Crystal; Symmetry; Case; Method; Density of states within about 0.2 eV of the Fermi level [states/eV per atom]
YAlSi₂(101̄1) surface; #164; 10.1 Å thin film; DFT (PBEsol); 0.480